{"compound": "Ge3TeSe2", "space_group": "P21/m, no. 11", "method": "r²SCAN + spin-orbit coupling", "remark": "The undoped crystal's own electrons and holes change the coefficient by 10 μV/K or more up to 10¹⁸ per cm³ at 300 K, up to 10¹⁹ at 600 K and up to 10²⁰ at 900 K, and the second set's often at heavier doping and lower temperature too. Those values, of which some even have their sign reversed, hang on the gap, and on giving electrons and holes the same relaxation time. r2SCAN usually makes a gap too narrow. HSE06 gives these bands a gap of 0.42 eV", "undoped electrical conductivity normalised by relaxation time τ (third principal axis, 300 K) [×10¹⁸ per Ω m s]": 0.011, "undoped electrical conductivity normalised by relaxation time τ (third principal axis, 600 K) [×10¹⁸ per Ω m s]": 0.22, "undoped electrical conductivity normalised by relaxation time τ (third principal axis, 900 K) [×10¹⁸ per Ω m s]": 0.70}
{"compound": "SrZnAsF", "space_group": "P4/nmm, no. 129", "method": "r²SCAN + spin-orbit coupling", "remark": "The undoped crystal's own electrons and holes change the coefficient by 10 μV/K or more up to 10¹⁸ per cm³ at 900 K, and the second set's often at heavier doping and lower temperature too. Those values hang on the gap, and on giving electrons and holes the same relaxation time. r2SCAN usually makes a gap too narrow. HSE06 gives these bands a gap of 1.42 eV", "intrinsic σ/τ at 600 K [×10¹⁸ per Ω m s]": 0.00052, "intrinsic σ/τ at 900 K [×10¹⁸ per Ω m s]": 0.023}
{"compound": "SrIn2", "space_group": "P63/mmc", "method": "r²SCAN + spin-orbit coupling", "remark": "The undoped crystal's own electrons and holes change the coefficient by 10 μV/K or more up to 10²⁰ per cm³ at 300 K, up to 10²⁰ at 600 K and up to 10²⁰ at 900 K, and the second set's often at heavier doping and lower temperature too. Those values, of which some even have their sign reversed, hang on the overlap, and on giving electrons and holes the same relaxation time. r2SCAN can close a real gap. HSE06 gives these bands no gap", "undoped electrical conductivity over relaxation time along the a axis at 300 K [×10¹⁸ per Ω m s]": 61, "undoped electrical conductivity over relaxation time along the a axis at 600 K [×10¹⁸ per Ω m s]": 64, "undoped electrical conductivity over relaxation time along the a axis at 900 K [×10¹⁸ per Ω m s]": 70, "relaxation-time-normalized electrical conductivity of the undoped crystal parallel to the c axis at 300 K [×10¹⁸ per Ω m s]": 23, "relaxation-time-normalized electrical conductivity of the undoped crystal parallel to the c axis at 600 K [×10¹⁸ per Ω m s]": 26, "relaxation-time-normalized electrical conductivity of the undoped crystal parallel to the c axis at 900 K [×10¹⁸ per Ω m s]": 31}
{"compound": "sodium tantalum nitride (NaTa3N5)", "space_group": "Cmcm, no. 63", "method": "r²SCAN + spin-orbit coupling", "remark": "The undoped crystal's own electrons and holes change the coefficient by 10 μV/K or more up to 10²¹ per cm³ at 300 K, up to 10²¹ at 600 K and up to 10²¹ at 900 K, and the second set's often at heavier doping and lower temperature too. Those values hang on the overlap, and on giving electrons and holes the same relaxation time. r2SCAN can close a real gap. HSE06 gives these bands no gap", "intrinsic σ/τ at 300 K [×10¹⁸ per Ω m s]": 120, "intrinsic σ/τ at 600 K [×10¹⁸ per Ω m s]": 120, "intrinsic σ/τ at 900 K [×10¹⁸ per Ω m s]": 110}
{"compound": "ordered GeTe0.2Se0.8", "space_group": "C2/m, no. 12", "method": "HSE06 + spin-orbit coupling", "undoped electrical conductivity over relaxation time along the best-conducting direction at 300 K [×10¹⁸ per Ω m s]": 0.0033, "undoped electrical conductivity over relaxation time along the best-conducting direction at 600 K [×10¹⁸ per Ω m s]": 0.27, "undoped electrical conductivity over relaxation time along the best-conducting direction at 900 K [×10¹⁸ per Ω m s]": 1.7, "undoped conductivity-to-relaxation-time ratio in the second most conductive principal direction at 300 K [×10¹⁸ per Ω m s]": 0.0028, "undoped conductivity-to-relaxation-time ratio in the second most conductive principal direction at 600 K [×10¹⁸ per Ω m s]": 0.24, "undoped conductivity-to-relaxation-time ratio in the second most conductive principal direction at 900 K [×10¹⁸ per Ω m s]": 1.4}
{"compound": "gold chloride (AuCl)", "space_group": "I41/amd, no. 141", "method": "r²SCAN + spin-orbit coupling", "intrinsic σ/τ at 900 K [×10¹⁸ per Ω m s]": 0.00058}
{"compound": "calcium zinc arsenide (CaZn2As2)", "space_group": "P-3m1, no. 164", "method": "r²SCAN + spin-orbit coupling", "remark": "The undoped crystal's own electrons and holes change the coefficient by 10 μV/K or more up to 10¹⁸ per cm³ at 900 K, and the second set's often at heavier doping and lower temperature too. Those values hang on the gap, and on giving electrons and holes the same relaxation time. r2SCAN usually makes a gap too narrow. HSE06 gives these bands a gap of 1.18 eV", "undoped electrical conductivity over relaxation time along the a axis at 600 K [×10¹⁸ per Ω m s]": 0.0031, "undoped electrical conductivity over relaxation time along the a axis at 900 K [×10¹⁸ per Ω m s]": 0.082, "relaxation-time-normalized electrical conductivity of the undoped crystal parallel to the c axis at 600 K [×10¹⁸ per Ω m s]": 0.00076, "relaxation-time-normalized electrical conductivity of the undoped crystal parallel to the c axis at 900 K [×10¹⁸ per Ω m s]": 0.023}
{"compound": "strontium yttrium scandium telluride (SrYScTe4)", "space_group": "P2/m, no. 10", "method": "HSE06 + spin-orbit coupling", "undoped electrical conductivity over relaxation time along the best-conducting direction at 600 K [×10¹⁸ per Ω m s]": 0.0045, "undoped electrical conductivity over relaxation time along the best-conducting direction at 900 K [×10¹⁸ per Ω m s]": 0.089, "undoped conductivity-to-relaxation-time ratio in the second most conductive principal direction at 600 K [×10¹⁸ per Ω m s]": 0.0037, "undoped conductivity-to-relaxation-time ratio in the second most conductive principal direction at 900 K [×10¹⁸ per Ω m s]": 0.073, "undoped electrical conductivity normalised by relaxation time τ (third principal axis, 600 K) [×10¹⁸ per Ω m s]": 0.0015, "undoped electrical conductivity normalised by relaxation time τ (third principal axis, 900 K) [×10¹⁸ per Ω m s]": 0.032}
{"compound": "GeAsP", "space_group": "P21", "method": "r²SCAN + spin-orbit coupling", "remark": "The undoped crystal's own electrons and holes change the coefficient by 10 μV/K or more up to 10¹⁸ per cm³ at 900 K, and the second set's often at heavier doping and lower temperature too. Those values hang on the gap, and on giving electrons and holes the same relaxation time. r2SCAN usually makes a gap too narrow. HSE06 gives these bands a gap of 1.42 eV", "intrinsic σ/τ at 600 K [×10¹⁸ per Ω m s]": 0.00022, "intrinsic σ/τ at 900 K [×10¹⁸ per Ω m s]": 0.016}
{"compound": "calcium indium nitride (Ca2InN)", "space_group": "Cmcm, no. 63", "method": "r²SCAN + spin-orbit coupling", "remark": "The undoped crystal's own electrons and holes change the coefficient by 10 μV/K or more up to 10²¹ per cm³ at 300 K, up to 10²¹ at 600 K and up to 10²¹ at 900 K, and the second set's often at heavier doping and lower temperature too. Those values hang on the overlap, and on giving electrons and holes the same relaxation time. r2SCAN can close a real gap. HSE06 gives these bands no gap", "relaxation-time-normalized electrical conductivity of the undoped crystal parallel to the c axis at 300 K [×10¹⁸ per Ω m s]": 120, "relaxation-time-normalized electrical conductivity of the undoped crystal parallel to the c axis at 600 K [×10¹⁸ per Ω m s]": 130, "relaxation-time-normalized electrical conductivity of the undoped crystal parallel to the c axis at 900 K [×10¹⁸ per Ω m s]": 130}
{"compound": "Y2C3", "space_group": "I-43d", "method": "r²SCAN + spin-orbit coupling", "remark": "The undoped crystal's own electrons and holes change the coefficient by 10 μV/K or more up to 10²¹ per cm³ at 300 K, up to 10²¹ at 600 K and up to 10²¹ at 900 K, and the second set's often at heavier doping and lower temperature too. Those values, of which some even have their sign reversed, hang on the overlap, and on giving electrons and holes the same relaxation time. r2SCAN can close a real gap. HSE06 gives these bands no gap", "intrinsic σ/τ at 300 K [×10¹⁸ per Ω m s]": 38, "intrinsic σ/τ at 600 K [×10¹⁸ per Ω m s]": 46, "intrinsic σ/τ at 900 K [×10¹⁸ per Ω m s]": 55}
{"compound": "rubidium gold selenide (RbAu3Se2)", "space_group": "P-3m1, no. 164", "method": "HSE06 + spin-orbit coupling", "intrinsic σ/τ at 900 K [×10¹⁸ per Ω m s]": 0.00012}
{"compound": "Cu2GeSe3", "space_group": "Cc, no. 9", "method": "r²SCAN + spin-orbit coupling", "remark": "The undoped crystal's own electrons and holes change the coefficient by 10 μV/K or more up to 10¹⁹ per cm³ at 300 K, up to 10²⁰ at 600 K and up to 10²⁰ at 900 K, and the second set's often at heavier doping and lower temperature too. Those values, of which some even have their sign reversed, hang on the gap, and on giving electrons and holes the same relaxation time. r2SCAN usually makes a gap too narrow. HSE06 gives these bands a gap of 0.42 eV", "undoped electrical conductivity over relaxation time along the best-conducting direction at 300 K [×10¹⁸ per Ω m s]": 0.94, "undoped electrical conductivity over relaxation time along the best-conducting direction at 600 K [×10¹⁸ per Ω m s]": 4.1, "undoped electrical conductivity over relaxation time along the best-conducting direction at 900 K [×10¹⁸ per Ω m s]": 9.7, "undoped conductivity-to-relaxation-time ratio in the second most conductive principal direction at 300 K [×10¹⁸ per Ω m s]": 0.33, "undoped conductivity-to-relaxation-time ratio in the second most conductive principal direction at 600 K [×10¹⁸ per Ω m s]": 1.8, "undoped conductivity-to-relaxation-time ratio in the second most conductive principal direction at 900 K [×10¹⁸ per Ω m s]": 4.5}
{"compound": "Ruddlesden-Popper Ba4Zr3S10", "space_group": "I4/mmm, no. 139", "method": "r²SCAN + spin-orbit coupling", "remark": "The undoped crystal's own electrons and holes change the coefficient by 10 μV/K or more up to 10¹⁸ per cm³ at 600 K and up to 10¹⁹ at 900 K, and the second set's often at heavier doping and lower temperature too. Those values, of which some even have their sign reversed, hang on the gap, and on giving electrons and holes the same relaxation time. r2SCAN usually makes a gap too narrow. HSE06 gives these bands a gap of 1.18 eV", "intrinsic σ/τ at 600 K [×10¹⁸ per Ω m s]": 0.010, "intrinsic σ/τ at 900 K [×10¹⁸ per Ω m s]": 0.19}
{"compound": "IrPTe", "space_group": "P213", "method": "HSE06 + spin-orbit coupling", "intrinsic σ/τ at 900 K [×10¹⁸ per Ω m s]": 0.0011}
{"compound": "ordered Mg0.5Hg0.5S", "space_group": "R3m, no. 160", "method": "HSE06 + spin-orbit coupling", "intrinsic σ/τ at 900 K [×10¹⁸ per Ω m s]": 0.00021}